## NaCl-type CaO with 8 Ba substituted for Ca per 16 formula units, single SQS, zero stress, space group P1, pseudocubic axes with a ≤ b ≤ c
PBEsol on r2SCAN+rVV10 geometries results
remark: not checked against measurements
mean Born effective charge of Ba along a: 2.76 e
mean Born effective charge of Ba along b: 2.77 e
mean Born effective charge of Ba along c: 2.68 e
mean Born effective charge of Ca along a: 2.34 e
mean Born effective charge of Ca along b: 2.34 e
mean Born effective charge of Ca along c: 2.37 e

## perovskite BaZrO3 with 1 Ca for Zr and 1 O vacancy in 8 formula units, lowest arrangement found, stress-free, space group Pm, pseudocubic axes a ≤ b ≤ c
PBEsol on r2SCAN+rVV10 geometries results
remark: not checked against measurements
mean Born effective charge of Ba along a: 2.80 e
mean Born effective charge of Ba along b: 2.65 e
mean Born effective charge of Ba along c: 2.71 e
mean Born effective charge of Zr along a: 5.60 e
mean Born effective charge of Zr along b: 5.79 e
mean Born effective charge of Zr along c: 5.79 e

## Zn/Ta-substituted BaZrO₃ in the perovskite structure (1 Zr-site Zn and 2 Zr-site Ta per 8 f.u.), lowest-energy configuration found, zero stress, space group P4/mmm, pseudocubic axes with a ≤ b ≤ c
PBEsol on r2SCAN+rVV10 geometries results
remark: not checked against measurements; its symmetry isn't settled
mean Born effective charge of Ba along a: 2.76 e
mean Born effective charge of Ba along b: 2.78 e
mean Born effective charge of Ba along c: 2.78 e
mean Born effective charge of Zn along a: 2.78 e
mean Born effective charge of Zn along b: 2.88 e
mean Born effective charge of Zn along c: 2.88 e

## Sn-doped BaZrO₃ perovskite (2 Sn replacing Zr per 8 f.u.), one quasirandom cell at its zero-stress lattice parameters, P4/mmm space group, pseudocubic axes ordered a ≤ b ≤ c
PBEsol on r2SCAN+rVV10 geometries results
remark: not checked against measurements; its symmetry isn't settled
mean Born effective charge of Ba along a: 2.76 e
mean Born effective charge of Ba along b: 2.76 e
mean Born effective charge of Ba along c: 2.75 e
mean Born effective charge of Sn along a: 4.62 e
mean Born effective charge of Sn along b: 4.62 e
mean Born effective charge of Sn along c: 4.54 e